Calculated properties

B in Si(001) (strain −4%, Δμ_Te = −0.35 eV) by LDA -> surface energy per unit area 0.765 J m⁻², average surface stress σ_s -1.18 N/m, margin to a phase boundary 0.55 eV, E_segr -0.886 eV